Simulation summary

As2SeTe2 [R-3m] by MS2 → hole conductivity effective mass (directional harmonic mean) 0.113 m_e